First-principles data

HSE06 run on interstitial H in a stack of amorphous HfO2 between TiN(001) electrodes, 6.5 Å from the electrode's outer plane at interface 1, in the amorphous HfO2, 8.6×10¹³ per cm² (remark: one site in one model) finished: charge state at the electrode's Fermi level = -1 e, number of Bader electrons that the electrode gains from the defect = -0.45, length of the H atom's shortest bond, to Hf = 1.930 Å, Bader charge of the H atom = -0.59 e